Computed values

| Crystal | Symmetry | System | Theory | Calculated minimum vertical band gap [eV] | experimental value |
|---|---|---|---|---|---|
| monoclinic TaLa2NaO6 | P21/c | - | DFT-PBEsol | 4.103 | - |
| Y2TaNbO8 | C2 | -2.4% biaxial strain in the (010) plane | DFT-PBEsol | 3.846 | - |
| zinc-blende cadmium telluride | F-43m | -1.6% [001] uniaxial strain | hybrid DFT (HSE06) | 1.424 | unstrained CdTe (F-43m): band gap = 1.5 eV (bulk) |
| ScGe2SbTe5 | P3m1 | - | rev-vdW-DF2 | 0.412 | - |